[PBEsol+D3] KGaSe2 [I-42d] (remark: doubtful: it includes the strain energy of another functional's geometry): formation energy = -0.95 eV/atom
[PBE] RuTaNbO6 [#12] (remark: doubtful: it includes the strain energy of another functional's geometry): formation energy = -2.16 eV/atom
[r2SCAN] GaAl2As2Sb [P3m1]: formation energy = -0.41 eV/atom
[r2SCAN] TiPtS3Se, sheet (remark: doubtful: it includes the strain energy of another functional's geometry): formation energy = -0.90 eV/atom
[r2SCAN] MnCoPt3Ni3 [#115] (remark: doubtful: it includes the strain energy of another functional's geometry): formation energy = -0.15 eV/atom
[LDA] MnFe3 [#12] (remark: doubtful): formation energy = -0.09 eV/atom
[PBE] Sn2CTe2 [I4/mmm] (remark: doubtful: it includes the strain energy of another functional's geometry): formation energy = 0.63 eV/atom
[LAK] Pb3CdS4 [#166] (remark: doubtful: it includes the strain energy of another functional's geometry): formation energy = -0.72 eV/atom